Compound & System & Functional & Remark & Result \\
\hline
bare monoclinic WO3(001) & ordered monolayer of the carboxylic acid C13H10O2 (R-COOH → RCOO* + H*, R = biphenyl-4-yl, H* on a surface anion), 3.69 molecules per nm², 2 per cell & BEEF-vdW on rev-vdW-DF2 geometries & not checked against measurements; protons moved, so the layer isn't quite the equation's product & energy change per molecule on reaction of the gas with the uncoated surface (negative if energy is released) -1.26 eV \\
(0001) face of bare cobalt & ordered monolayer of the phosphonic acid C12H27O3P (R-PO(OH)2 → RPO3H* + ½ H2, R = dodecyl), 3.81 molecules/nm², 1 per cell & optB88-vdW on rev-vdW-DF2 geometries & not checked against measurements & energy change per molecule on reaction of the gas with the uncoated surface (negative if energy is released) -3.07 eV \\
(110) face of bare molybdenum & ordered monolayer of the carboxylic acid C13H26O2 (R-COOH → RCOO* + ½ H2, R = dodecyl), 4.77 molecules/nm², 1 per cell & rev-vdW-DF2 & not checked against measurements; a carboxylate has bent over, and binds through its carbon too & energy change per molecule on reaction of the gas with the uncoated surface (negative if energy is released) -3.24 eV; energy change per unit area on reaction of the gas with the uncoated surface (negative if energy is released) -15.5 eV/nm² \\
(111) face of bare copper & ordered monolayer of the carboxylic acid C11H5F17O2 (R-COOH → RCOO* + ½ H2, R = 1H,1H,2H,2H-perfluorodecyl), 3.04 molecules/nm², 1 per cell & BEEF-vdW on rev-vdW-DF2 geometries & not checked against measurements & energy change per molecule on reaction of the gas with the uncoated surface (negative if energy is released) -1.25 eV; bare-surface work function Φ$_{0}$ 4.98 eV \\
bare (-111)-oriented monoclinic HfO$_{2}$ surface & ordered monolayer of the phosphonic acid C8H19O3P (R-PO(OH)2 → RPO3H* + H*, R = octyl, H* on a surface anion), 4.58 molecules/nm², 2 per cell & rev-vdW-DF2 & not checked against measurements; a proton has passed between the heads, so the equation gives their average form & energy change per molecule on reaction of the gas with the uncoated surface (negative if energy is released) -3.21 eV; energy change per unit area on reaction of the gas with the uncoated surface (negative if energy is released) -14.7 eV/nm² \\
(111) face of bare silver & ordered monolayer of the thiol C11H24S (R-SH → RS* + ½ H2, R = undecyl), 3.97 molecules/nm², 2 per cell & optB88-vdW on rev-vdW-DF2 geometries & not checked against measurements; without the metal adatoms that real thiolates bind & energy change per molecule on reaction of the gas with the uncoated surface (negative if energy is released) -1.93 eV \\
unmodified TiN (100) surface & ordered monolayer of the carboxylic acid C7H6O2 (R-COOH → RCOO* + ½ H2, R = phenyl), 4.48 molecules/nm², 2 per cell & BEEF-vdW on rev-vdW-DF2 geometries & not checked against measurements & energy change per molecule on reaction of the gas with the uncoated surface (negative if energy is released) -2.29 eV; bare-surface work function Φ$_{0}$ 3.14 eV \\
(0001) face of bare ruthenium & ordered monolayer of the phosphonic acid C11H25O3P (R-PO(OH)2 → RPO3H* + ½ H2, R = undecyl), 3.97 molecules/nm², 1 per cell & r²SCAN+rVV10 on rev-vdW-DF2 geometries & not checked against measurements & energy change per molecule on reaction of the gas with the uncoated surface (negative if energy is released) -3.18 eV; bare-surface work function Φ$_{0}$ 5.17 eV \\
clean (101) facet of anatase-phase TiO$_{2}$ & ordered monolayer of the thiol C2H6S (R-SH → RS* + H*, R = ethyl, H* on a surface anion), 3.45 molecules/nm², 2 per cell & BEEF-vdW on rev-vdW-DF2 geometries & not checked against measurements; protons moved, so the layer isn't quite the equation's product & energy change per molecule on reaction of the gas with the uncoated surface (negative if energy is released) -0.63 eV \\
bare W(110) & ordered monolayer of the carboxylic acid C7H6O2 (R-COOH → RCOO* + ½ H2, R = phenyl), 4.72 molecules per nm², 2 per cell & BEEF-vdW on rev-vdW-DF2 geometries & not checked against measurements & energy change per molecule on reaction of the gas with the uncoated surface (negative if energy is released) -2.11 eV; bare-surface work function Φ$_{0}$ 5.05 eV \\
bare Cu2O(111) & ordered monolayer of the thiol C12H26S (R-SH → RS* + H*, R = dodecyl, H* on a surface anion), 4.84 molecules per nm², 3 per cell & r²SCAN+rVV10 on rev-vdW-DF2 geometries & not checked against measurements; a non-stoichiometric surface may be more stable; the molecules pull a cation off the surface, and may etch it & energy change per molecule on reaction of the gas with the uncoated surface (negative if energy is released) -2.68 eV \\
pristine (0001) face of the α polymorph of Al$_{2}$O$_{3}$ & ordered monolayer of the thiol C11H25NS (R-SH → RS* + H*, R = 11-aminoundecyl, H* on a surface anion), 5.11 molecules/nm², 1 per cell & r²SCAN+rVV10 on rev-vdW-DF2 geometries & not checked against measurements & energy change per molecule on reaction of the gas with the uncoated surface (negative if energy is released) -2.42 eV \\